Computed values

| formula | case | theory | remark | result |
|---|---|---|---|---|
| initially adsorbate-free Al(111) slab with F added at an areal density of 29.0 nm⁻² | recoil ejection of Al from the surface, kick along the outward normal to the Al atom, which has 6 Al-F and 3 Al-Al bonds to the surface and lies 0.98 Å below the highest atom, 0.83 nm² cell at 0 K | DFT (r2SCAN) | this method missed its lab check on differences between elements' cohesive energies | frozen-atom removal energy (to take neutral Al far away with every atom frozen) 17.63 eV |
| β-Si3N4(0001) with 6.0 F and 6.0 NH per nm² | recoil ejection of H from the surface, kick 50° from the outward normal at a random open azimuth to the H atom, which has 1 H-N bond to the surface and lies 0.45 Å below the highest atom, 1.50 nm² cell at 0 K | RPBE on r2SCAN geometries | not checked against measurements | frozen-atom removal energy (to take neutral H far away with every atom frozen) 4.76 eV |
| initially bare Cu(111), then modified (added N: 6.1 per nm²) | recoil ejection of N from the surface, kick along the outward normal to the N atom, which has 4 N-Cu bonds to the surface and lies 0.16 Å below the highest atom, 0.66 nm² cell at 0 K | PBEsol on r2SCAN geometries | the same calculation in r2SCAN missed its lab check on differences between elements' cohesive energies | frozen-atom removal energy (to take neutral N far away with every atom frozen) 6.11 eV |
| initially adsorbate-free Mo(100) slab with Cl added at an areal density of 20.2 nm⁻² | recoil ejection of Cl from the surface, chlorine at a depth of 2.27 Å from the slab's highest atom, attached through 1 Cl–Mo bond, recoiling perpendicularly outward, 0 K, 0.79 nm² cell | RPBE on r2SCAN geometries | the same calculation in r2SCAN missed its lab check on differences between elements' cohesive energies | frozen-atom removal energy (to take neutral Cl far away with every atom frozen) 3.23 eV |
| m-HfO2(-111) surface, modified from bare by replacing O with 2 F (3.1 nm⁻²) | recoil ejection of Hf from the surface, 0 K, 1.31 nm² cell, Hf kicked outward along the normal, 4 Hf-O and 3 Hf-F bonds to the surface, 1.78 Å below the topmost atom | DFT (r2SCAN) | not checked against measurements | frozen-atom removal energy (to take neutral Hf far away with every atom frozen) 26.10 eV |
| clean Si(100)-p(2×2) buckled-dimer surface after addition of 5.1 Br atoms per nm² | recoil ejection of Br from the surface, topmost Br, bonded to 1 surface Si atom, initial velocity along the outward normal, 1.18 nm² supercell, T = 0 K | PBEsol on r2SCAN geometries | the same calculation in r2SCAN missed its lab check on differences between elements' cohesive energies | frozen-atom removal energy (to take neutral Br far away with every atom frozen) 3.76 eV |
| slab of Si0.5Ge0.5(100)-(2×1) with one Cl at each end of every surface dimer | recoil ejection of SiCl from the surface, SiCl kicked collectively along the outward normal, 2 Si–Si + 1 Si–Ge bonds to the surface, Si depth 2.10 Å below the top atom, cell area 1.22 nm², 0 K | HSE06 on r2SCAN geometries | not checked against measurements | frozen-atom removal energy (to take neutral SiCl far away with every atom frozen) 6.05 eV |
| initially clean Ge(100)-p(2×2) (asymmetric dimers) with 1.6 HBr/nm² added | recoil ejection of Br from the surface, topmost Br, bonded to 1 surface Ge atom, initial velocity along the outward normal, 1.28 nm² supercell, T = 0 K | DFT (r2SCAN) | this method missed its lab check on differences between elements' cohesive energies | frozen-atom removal energy (to take neutral Br far away with every atom frozen) 3.29 eV |